1. α-cristobalite SiO2(101) with 4.9 single silanols per nm², C atom (in C6H16HfN2O; bonded to 3 H and N; one of 2 alike) of the adsorbed product of the step O-Hf(NEtMe)3* + O → O-HfO(NEtMe)2* + NEtMe (earlier: Hf(NEtMe)4 binds at O-H and loses NEtMe as HNEtMe), coverage 0.61 per nm²: PBEsol ΔSCF on r2SCAN+rVV10 geometries (remark: not checked against measurements; the product may have lower forms) C 1s binding-energy shift relative to gas-phase Hf(NEtMe)4 (C bonded to 3 H and N), averaged over 4 atoms of this kind 0.58 eV
2. monoclinic HfO2(001) hydroxylated to 7.6 bridged OH groups/nm², C atom (bonded to H and 2 C; one of 3 alike) of intact adsorbed pyridine, coverage 0.95 per nm²: r2SCAN ΔSCF on r2SCAN+rVV10 geometries (remark: not checked against measurements) core-level C 1s binding-energy shift relative to C bonded to H and 2 C in gaseous pyridine, a mean over 3 such atoms -0.11 eV, initial-state part of the C 1s shift (relative to C bonded to H and 2 C in gaseous pyridine, a mean over 3 such atoms) 1.00 eV, final-state (screening) part of the C 1s shift (relative to C bonded to H and 2 C in gaseous pyridine, a mean over 3 such atoms) -1.11 eV